Simulation summary

Within r2SCAN meta-GGA, hexagonal NaMn6Ge6 (P6/mmm) (remark: the magnetic order is undecided) is found to have a magnetic moment per atom of 0.0 μB/atom.
Within DFT (PBE), monoclinic Ag2NiO2 (C2/m) is found to have a magnetic moment per atom of 0.0 μB/atom.
(H3O)Br·H2O (Pmc21) was studied in r²SCAN+rVV10, where its magnetic moment per atom equals 0.0 μB/atom.
monoclinic NaHPO3F (Cc) was studied in r²SCAN+rVV10, where its magnetic moment per atom equals 0.0 μB/atom.
Within r²SCAN+rVV10, monoclinic Ti2ClF7 (Cm) is found to have a magnetic moment per atom of 0.0 μB/atom.
tetragonal RbFeCl4 (I-42m) was studied in r²SCAN+U, where its magnetic moment per atom equals 0.8 μB/atom.
Within DFT (PBEsol), CdPoO3 (Cc) is found to have a magnetic moment per atom of 0.0 μB/atom.
orthorhombic HfOsGe (Pnma) was studied in DFT (PBE), where its magnetic moment per atom equals 0.0 μB/atom.
Within r2SCAN meta-GGA, tetragonal BaMgMnBi2 (P4/nmm) is found to have a magnetic moment per atom of 0.0 μB/atom.
Within r2SCAN meta-GGA, orthorhombic Na2AgF4 (Cmce) is found to have a magnetic moment per atom of 0.0 μB/atom.
orthorhombic BaGdCuTe2Se (Cmcm) was studied in r2SCAN meta-GGA, where its magnetic moment per atom equals 0.0 μB/atom.
Within HSE06 hybrid DFT, rhombohedral Mn2Ge3O8 (R-3m) is found to have a magnetic moment per atom of 0.0 μB/atom.
Within r2SCAN meta-GGA, monoclinic BaBOF3 (Cc) is found to have a magnetic moment per atom of 0.0 μB/atom.
monoclinic Y2MnMoO6 (P2_1/c) was studied in r²SCAN+U, where its magnetic moment per atom equals 0.3 μB/atom.
CsLiMn2Sb2 (I4mm) was studied in HSE06 hybrid DFT, where its magnetic moment per atom equals 0.0 μB/atom.
hexagonal Y3Sc2Ga3 (P6_3/mcm) was studied in DFT (PBE), where its magnetic moment per atom equals 0.0 μB/atom.